wurtzite AlN (#186), Au incorporated on the Al sublattice (Au_Al), charge -1, spin 1/2, about C3v symmetry, nucleus: Al with 4 N at 1.89 to 1.91 Å, 4.96 Å from the atom with the most spin by DD-PBE0 on HSE06 geometries -> e²qQ/h of ²⁷Al 1.56 MHz, net spin within the atom's Voronoi cell 0.006 electrons
corundum (Al2O3), Ga-Cl pair (Ga_Al–Cl_O), charge +2, spin 1/2, about C1 symmetry, nucleus: Al with 5 O at 1.77 to 2.04 Å and 1 Cl at 2.27 Å, 2.01 Å from the atom with the most spin by r²SCAN on HSE06 geometries -> e²qQ/h of ²⁷Al 6.95 MHz, net spin within the atom's Voronoi cell -0.005 electrons